Simulation summary

Formula & Space group & Case & Functional & Remark & Computed band gap E$_g$ [eV] \\
\hline
FrZnAs & P-6m2 & (11-20) surface, 10.6 Å film & DFT (PBEsol) & - & 0.7 \\
Cs$_2$PdSb$_2$ & Cmcm, #63 & (010) face, 15.1 Å thick film & LAK & doubtful: the k-points may have missed a band edge, or a crossing of bands & 1.0 \\
MgTiZn$_2$ & Fm-3m, #225 & (110) face, 4.5 Å thick film & HSE06 hybrid DFT & - & 0.0 \\
In$_4$GaP$_4$Sb & Imm2, #44 & - & HSE06 hybrid DFT & - & 0.8 \\
Hf$_2$PtS$_3$Se$_3$ & Cm, #8 & - & HSE06+D3 & - & 1.5 \\
SnGe & P6$_3$mc, #186 & (10-10) face, 11.2 Å thick hydrogen-passivated film & HSE06 hybrid DFT & - & 0.9 \\
TiCr$_3$Te$_8$ & R-3m, #166 & - & TM & - & 0.0 \\
Ti$_4$Al$_3$ & P6$_3$/m, #176 & (0001) face, 11.2 Å thick film & SG4 & - & 0.0 \\
HfAuAg & - & (110) surface slab, ca. 8 Å thick & HSE06 hybrid DFT & - & 0.0 \\
Sr$_2$PdAl & R3m, #160 & - & HSE03 & - & 0.0 \\
SnGe$_2$Si$_5$ & I-42m, #121 & - & B3LYP & - & 1.7 \\
V$_3$WRu$_2$ & - & (010) surface slab, approx. thickness: 13 Å, orientation: {110} (parent cubic basis), substitution: Fe for outermost Ru & DFT (PBEsol) & - & 0.0 \\
TlCuHfS$_3$ & Cmcm, #63 & (110) face, 3.5 Å thick film & HSE06 hybrid DFT & - & 1.1 \\
In$_2$HfO$_5$ & Cmcm, #63 & (001) face, 16.1 Å thick film & HSE06 hybrid DFT & - & 3.6 \\
Cs$_2$KMoBr$_3$Cl$_3$ & Fmm2, #42 & - & HSE06 hybrid DFT & - & 3.4 \\
Ag$_2$HgSiSe$_3$Te & Cm, #8 & (010) face, 4.2 Å thick film & mBEEF & - & 1.8 \\